compound & space group & case & method & shortest C-Ru distance [Å] & shortest C-Ti distance [Å] & distance of C from the nearest ideal Ru site (a vacated one) [Å] \\
\hline
RuTi & Pm-3m, cubic & one C atom captured by the Ru monovacancy, C coordination: 1 Ru + 4 Ti & r2SCAN & 2.05 & 2.06 & 1.30 \\